First-principles data

Task: estimate the WC result for Ag3AuSn (space group Cm) (remark: doubtful: it includes the strain energy of another functional's geometry).
Answer: enthalpy of mixing ΔH_mix from the I4/m end members Ag4Sn and Au4Sn -34.28 meV atom⁻¹